At the r²SCAN+D3(BJ) level, Mg$_{2}$Ag$_{2}$BiSb in #74 (remark: doubtful: the cell and its end members may not have kept one structure) shows an energy relative to the composition-weighted average of MgAgBi and MgAgSb in their P4/nmm forms of 5.904 meV/atom.